Simulation summary

| crystal | symmetry | system | theory | remark | result |
|---|---|---|---|---|---|
| monoclinic ScHf<sub>3</sub>Al<sub>8</sub> | Cm, No. 8 | Tl<sub>Al</sub> defect (site 2 of 4), 1-in-24 replacement | DFT-r2SCAN | - | substitution energy 1.85 eV |
| orthorhombic Pt<sub>3</sub>PdNi<sub>2</sub>Si<sub>6</sub> | Pmm2, No. 25 | - | DFT-HSE06 | - | ΔE<sub>f</sub> -0.60 eV/atom |
| Sc5SeS5 | C2/m | (100) surface, 10.9 Å film | v2-sregTM | - | electron work function 3.53 eV |
| orthorhombic Nb<sub>5</sub>Au | Cmmm, No. 65 | (100) surface, slab thickness = 4.6 Å | DFT-r2SCAN | - | calculated energy gap 0.00 eV |
| KGeF2Cl | P21/m | (010) surface, 8.8 Å film | DFT-HSE06 | - | surface energy σ 0.11 J/m² |
| Co<sub>2</sub>Pt | - | (110) surface slab, roughly 7 Å in thickness, a {100} face of the cubic parent, outermost cobalt substituted with rhodium | DFT-PBEsol | - | electron work function 5.33 eV |
| Ca2Cu3Ga | P63/mmc | (10-10) surface, 13.8 Å film | DFT-r2SCAN | - | surface energy σ 0.77 J/m² |
| tetragonal V<sub>2</sub>WNi | P4/mmm, No. 123 | - | DFT-r2SCAN | - | volume per atom 13.2 Å³/atom |
| SiSn | R3m | - | DFT-r2SCAN | - | a-axis lattice constant 4.254 angstrom; cell parameter along the c axis 52.03 angstrom |
| trigonal Nb<sub>3</sub>SBr<sub>7</sub> | P3m1, No. 156 | 2D form, 1-layer-thick film | r2SCAN+D3(BJ) | - | average distance from each atom to its closest neighbor 2.562 angstrom; thickness t measured between outermost atomic centres 3.439 angstrom; a-axis lattice constant 7.117 angstrom |
| triclinic SnGe<sub>7</sub>SeTe<sub>7</sub> | P1, No. 1 | V<sub>Te</sub> (q = 0) defect (site 2 of 7), 32-atom host supercell | DFT-PBEsol | - | largest displacement magnitude among host-lattice atoms 3.180 angstrom |
| As2O3 | C2 | - | BEEF-vdW | - | direction-averaged hole mass m<sub>h</sub> (harmonic mean) 1.369 m_0 |
| tetragonal CaCoMnGe<sub>2</sub> | I-4m2, No. 119 | (100) surface, slab thickness = 7.9 Å | DFT-PBEsol | - | electron work function 3.86 eV |
| tetragonal TiNb<sub>4</sub>C<sub>4</sub> | I4/m, No. 87 | (001) surface, slab thickness = 4.4 Å | vdW-DF3-opt1 | - | surface energy σ 2.21 J/m² |
| HgInPSe | R3m | - | PBE0 | doubtful: differences from other cells or methods may come from unequal k-meshes, smearings or other settings | calculated widest band gap in the vicinity of the Fermi level 1.308 eV; calculated occupied-unoccupied gap 1.308 eV |
| HgAsP | P3m1 | - | DFT (LDA) | doubtful: it includes the strain energy of another functional's geometry | ΔE<sub>f</sub> 0.12 eV/atom |